Compound & System & Method & Remark & Result \\
\hline
gas-phase reaction GeH3(NHMe) → GeH4 + HN=CH2 & - & transition-state theory on ωB97M-V//PBE0-D3(BJ) & not checked against measurements & log10 k_uni (s⁻¹) in the high-pressure limit at 200 °C -25.4; log10 k_uni (s⁻¹) in the high-pressure limit at 300 °C -18.7; log10 k_uni (s⁻¹) in the high-pressure limit at 400 °C -13.9 \\
isolated neutral Rb–Hf atom pair & lowest electronic state found, relative to the separate atoms & scalar-relativistic CCSD(T) & not checked against measurements; lacks spin-orbit coupling, which matters here & potential energy of interaction with the atoms 1.1 Å apart 146.7 eV; potential energy of interaction with the atoms 1.2 Å apart 97.88 eV; potential energy of interaction with the atoms 1.3 Å apart 66.64 eV; potential energy of interaction with the atoms 1.4 Å apart 45.87 eV; potential energy of interaction with the atoms 1.5 Å apart 31.98 eV; potential energy of interaction with the atoms 1.6 Å apart 22.42 eV \\